First-principles data

| Crystal | Space group | System | Functional | Result |
|---|---|---|---|---|
| stannite Cu₂GeTe₄Zn | - | temperature: 300, bands: hse06 | Boltzmann transport with scattering in proportion to the density of states (r²SCAN's bands fitted to HSE06's, with spin-orbit coupling) | Seebeck coefficient without doping at 300 K, with scattering in proportion to the density of states -158 μV/K |
| Hf4Te3Se5 | R3m | - | Boltzmann transport with scattering in proportion to the density of states (r²SCAN's bands fitted to HSE06's, with spin-orbit coupling) | Seebeck coefficient without doping at 300 K, with scattering in proportion to the density of states 32 μV/K; Seebeck coefficient with 10²⁰ electrons per cm³ at 300 K, with scattering in proportion to the density of states -22 μV/K; Seebeck coefficient with 10²⁰ holes per cm³ at 300 K, with scattering in proportion to the density of states 0.0 μV/K |
| Hf₇Ni₃S₁₄ | No. 147 | temperature: 300, bands: hse06 | Boltzmann transport with scattering in proportion to the density of states (r²SCAN's bands fitted to HSE06's, with spin-orbit coupling) | Seebeck coefficient without doping at 300 K, with scattering in proportion to the density of states -499 μV/K |
| TiMoS4 | P-3m1 | temperature: 300, bands: hse06 | Boltzmann transport with scattering in proportion to the density of states (r²SCAN's bands fitted to HSE06's, with spin-orbit coupling) | Seebeck coefficient without doping at 300 K, with scattering in proportion to the density of states 46 μV/K |
| BaSb₂Sn | No. 122 | temperature: 300, bands: hse06 | Boltzmann transport with scattering in proportion to the density of states (r²SCAN's bands fitted to HSE06's, with spin-orbit coupling) | Seebeck coefficient without doping at 300 K, with scattering in proportion to the density of states 70 μV/K |
| HfMoSe₃Te | No. 164 | temperature: 300, bands: hse06 | Boltzmann transport with scattering in proportion to the density of states (r²SCAN's bands fitted to HSE06's, with spin-orbit coupling) | Seebeck coefficient without doping at 300 K, with scattering in proportion to the density of states 156 μV/K |
| BiPbSbTe | No. 160 | temperature: 300, bands: hse06 | Boltzmann transport with scattering in proportion to the density of states (r²SCAN's bands fitted to HSE06's, with spin-orbit coupling) | Seebeck coefficient without doping at 300 K, with scattering in proportion to the density of states 16 μV/K |
| LaLi₂Mg₂Sb₄Sc | No. 164 | temperature: 300, bands: hse06 | Boltzmann transport with scattering in proportion to the density of states (r²SCAN's bands fitted to HSE06's, with spin-orbit coupling) | Seebeck coefficient without doping at 300 K, with scattering in proportion to the density of states 102 μV/K |